Calculated properties

According to r²SCAN+rVV10, one CH4 molecule in densified SiO2 glass (at one cell's lowest site, centred 2.45 Å from the nearest atom of the undisturbed glass, closest contact H to O 2.18 Å, at rest) (remark: the glass is a bond-switching model) has a highest harmonic eigenfrequency of the guest with the glass immobilised of 3250 1/cm, a harmonic vibrational frequency of the guest's 2nd highest mode with the glass atoms frozen of 3220 1/cm, a harmonic wavenumber ν̃ of the 3rd highest guest mode in a rigid glass matrix of 3160 1/cm, a 4th largest harmonic wavenumber of the guest species with the host immobilized of 3030 1/cm, a 5th largest harmonic wavenumber of the guest species with the host immobilized of 1570 1/cm and a 6th largest harmonic wavenumber of the guest species with the host immobilized of 1550 1/cm.